Calculated properties

Ta2CSb2 (R-3m); r2SCAN+rVV10; resistivity times mean free path along worst axis 216 ×10⁻¹⁶ Ω m²
LaPdIn₆ (P4/mmm, tetragonal); DFT-r2SCAN; electrons per atom (filled shells, La 5d) 2.0; band centre from the Fermi level (filled shells, La 5d) -2.16 eV; electrons per atom (filled shells, La 4f) 0.2; band centre from the Fermi level (filled shells, La 4f) -1.02 eV; electrons per atom (filled shells, Pd 4d) 9.3; band centre from the Fermi level (filled shells, Pd 4d) -3.54 eV